## LaNiGe₂ [Pnma]
DFT-r2SCAN results
ΔHf: -0.77 eV/atom

## Mg₂AgPd₃Al₄ [P1]
MACE-MPA-0 (machine-learned potential) results
ΔHf: -0.51 eV/atom

## Zn₃Cd₂S₄Se [P1]
DFT-HSE06 results
ΔHf: -0.84 eV/atom

## Fe₂NiP [I4̄]
DFT-r2SCAN results
ΔHf: -0.32 eV/atom

## Cs₃RbAg₂PAs [Pm]
DFT-PBEsol results
ΔHf: -0.34 eV/atom

## GaB₅P₆ [P3m1]
N12 results
ΔHf: -0.30 eV/atom

## AuBi₂F₁₂ [P1̄]
DFT (LDA) results
remark: doubtful: it includes the strain energy of another functional's geometry
ΔHf: -1.80 eV/atom

## TiTaO₄ [P2/c]
DFT-PBEsol results
ΔHf: -2.92 eV/atom

## CaPtO₃ [P6₃22]
DFT (LDA) results
ΔHf: -1.92 eV/atom

## V₈Ga₂PbSi [I4/mmm]
rSCAN results
remark: doubtful: it includes the strain energy of another functional's geometry
ΔHf: -0.15 eV/atom

## ScAlN₂ [Pmc2₁]
AM05 results
remark: doubtful: it includes the strain energy of another functional's geometry
ΔHf: -1.48 eV/atom

## SrLaCu₂Sb₂ [P3̄m1]
DFT-HSE06 results
remark: doubtful: it includes the strain energy of another functional's geometry
ΔHf: -0.91 eV/atom